DFT results

* Al1 Mn1 [P4/mmm, tetragonal], Au dopant on an Al site, site fraction 1/16: SOGGA (remark: doubtful: it includes the strain energy of another functional's geometry) substitutional energy 0.8 eV
* Ba2 Cd2 Sb3 [C2/m, monoclinic], In dopant on a Cd site (site 1 of 2), site fraction 1/8: PET-MAD-S 1.6 (machine-learned potential) substitutional energy 0.1 eV